Calculated properties

Formula	Space group	System	Method	Result
ThSc8Ca3O16	Pmn2_1, orthorhombic	-	r2SCAN	volume 11.9 A^3/atom
Sb2SeBr4	P1, triclinic	-	r2SCAN+rVV10	formation energy per atom -0.57 eV per atom
La8CoNi3	Pm	(010) surface	r2SCAN	r2SCAN E_ads(CH4, molecular) -0.14 eV
Ca4NaSiS4	Pban, orthorhombic	neutral sulfur vacancy (V(S)), sulfur chemical potential at its upper limit	r2SCAN	defect formation enthalpy ΔH_f 5.12 eV
Ga2SbSe	P-3m1, trigonal	-	optB88-vdW	volumetric mass density 5.04 g cm⁻³; E_compound − E_competing phases 96 meV per atom; DOS at E_F 0.08 per eV per atom
ThCo2NaN2	P-4m2, tetragonal	elements: metals	r2SCAN	E_form of the lowest-energy stoichiometric antisite pair -0.59 eV
Sn2YRbO6	P2_1/c, monoclinic	-	r2SCAN+rVV10	G 51 GPa; elastic modulus 133 GPa
molybdenum digermanide(0001) surface	P6_222, hexagonal	slab: large	r2SCAN	E_ads(H) from r2SCAN -0.38 eV; E_ads(S) from r2SCAN -1.40 eV; r2SCAN-calculated ΔΔE_ads(H − S) 1.02 eV
defect pyrochlore W2CsO6	-	-	r2SCAN	computed E_gap 0.00 eV
Sn3O4F4	P21/c	-	r2SCAN+rVV10	G 32 GPa; elastic modulus 84 GPa
SnLi2H6	P4_2/mnm, tetragonal	-	r2SCAN	volume 9.9 A^3/atom
Cu6Ge5O18C	P1, triclinic	-	r2SCANh	net magnetic moment μ 0.00 μ_B/atom